First-principles data

Calculations on monoclinic GaSi<sub>3</sub>C<sub>3</sub>N [Pm] with r2SCAN yield a CBM effective mass of 0.44 m_e.

With r2SCAN+rVV10, we obtain for TlCdSbCl6 [P312] a CBM effective mass of 1.20 m_e.

Calculations on olivine MnLiPO<sub>4</sub> with r2SCAN+U yield a CBM effective mass of 0.55 m_e.

With r2SCAN, we obtain for hexagonal SrCa<sub>4</sub>P<sub>3</sub>O<sub>12</sub>F [P6<sub>3</sub>] a CBM effective mass of 0.53 m_e.